Simulation summary

Within RPBE, the point defect Nb_Ti (next to 6 Al and 8 Ti) in monoclinic Ti₄MoAl₃ (Cm, monoclinic) (doped with 6.25% niobium, biaxially strained by -3% in the ordered crystal's own (100) plane) is found to have a DOS within ~0.4 eV of E_F of 0.906 states/eV per atom. orthorhombic FeCu₅PtNi (Amm2, orthorhombic) was studied in PBEsol, where its DOS within ~0.4 eV of E_F equals 0.660 states/eV per atom, its spin polarization near E_F equals -48.83 %, its largest local spin magnetic moment μ_spin equals 2.833 μB and its mixing enthalpy with respect to P6̄m2 Fe₆PtNi and P6̄m2 Cu₆PtNi equals 33.13 meV atom⁻¹. The point defect S_N (site 3 of 3) in monoclinic HfZrTiN₃ (C2, monoclinic) (1-in-15 replacement) was studied in PBEsol, where its DOS within ~0.4 eV of E_F equals 0.394 states/eV per atom. orthorhombic SnPtTe₄ (Imma, orthorhombic) was studied in PBEsol, where its DOS within ~0.4 eV of E_F equals 0.472 states/eV per atom. The point defect Co_Cu in hexagonal Cu₃Sn (P6₃/mmc, hexagonal) (8.33% Co-doped) was studied in LDA, where its DOS within ~0.4 eV of E_F equals 0.427 states/eV per atom and its spin polarization near E_F equals -8.56 %. Within SCAN, the neutral point defect V_Al (next to 8 Al and 4 Rh) in hexagonal Rh₂Al₅ (P6₃/mmc, hexagonal) (supercell of 28 atoms) is found to have a DOS within ~0.4 eV of E_F of 0.294 states/eV per atom. The point defect C_N (site 2 of 2) in monoclinic TaNbN (Cm, monoclinic) (16.7% C-doped) was studied in PBEsol (remark: doubtful: the average over energy may be far from the value at the Fermi level itself, and can even change the other way), where its DOS within ~0.4 eV of E_F equals 0.356 states/eV per atom. Se substituting for Sb in In2PSb (R3m) (1 in 7) was studied in r²SCAN+SOC, where its DOS within ~0.4 eV of E_F equals 0.144 states/eV per atom. Within revTPSS, Na substituting for Ta in TaNbVN3 (P3m1) (1 in 4) is found to have a DOS within ~0.4 eV of E_F of 0.346 states/eV per atom. Within PBEsol, a neutral In vacancy (next to 6 In and 6 Sc) in ScNbInC (P-6m2) (32-atom cell) is found to have a DOS within ~0.4 eV of E_F of 0.403 states/eV per atom. Si substituting for N in Cu3NF3 (Pm-3m) (1 in 4) was studied in WC (remark: doubtful: the average over energy may be far from the value at the Fermi level itself, and can even change the other way), where its DOS within ~0.4 eV of E_F equals 0.594 states/eV per atom. trigonal SnSiGe₂ (P3m1, trigonal) was studied in PBEsol, where its DOS within ~0.4 eV of E_F equals 0.088 states/eV per atom. Within r2SCAN, the point defect Ta_Nb in rock salt niobium(IV) carbide (Fm3̄m, cubic) (1-in-16 replacement) is found to have a DOS within ~0.4 eV of E_F of 0.350 states/eV per atom. Ti4CN3 (Cmmm) was studied in AM05, where its DOS within ~0.4 eV of E_F equals 0.366 states/eV per atom. rhombohedral Ni₃Sn₂S₂ (R3̄m, rhombohedral) was studied in RPBE (remark: doubtful), where its DOS within ~0.4 eV of E_F equals 0.517 states/eV per atom. A sheet of Ta4Se5S3 was studied in PBEsol, where its DOS within ~0.4 eV of E_F equals 0.581 states/eV per atom.